Crystal; System; Theory; Remark; Defect level (+3/+2) above EV of a-In2O3 [eV]
O vacancy decorated with NH near the interface of amorphous HfO2 on amorphous In2O3; 1.0 Å into the a-HfO2 from interface 1; HISS; "one site in one model; a metastable level in HSE06; the passivant doesn't stay bonded at the defect; its depth differs with its charge; the same calculation in HSE06 missed its lab check"; 2.18